Simulation summary

When thermal ALD of Mo on Mo(110) from Mo(PhMe)2, then O3, then H2 (doses: 10 Pa for 2 s then 100 Pa for 10 s then 100 Pa for 10 s, with 5 s purges) is calculated with a mean-field microkinetic model on rev-vdW-DF2 (worse than guessing on published processes) (remark: this model missed its lab check; depends on steps whose barriers are unknown; the model has no sink for the precursor's carbon, so any that stays limits growth; saturation is unsure, as dense layers rebuild the surface; self-limited growth, with solid MoO2 favoured), the net Mo GPC at 300 °C is 1.0 atoms/nm².
When gaseous ZnH(SH) (name: hydrido(sulfanyl)zinc) is calculated with binary-encounter-Bethe (BEB) theory on G0W0 levels//ωB97X-D3(BJ) (remark: this method missed its lab check), the peak electron-impact TICS is 7.74 Å².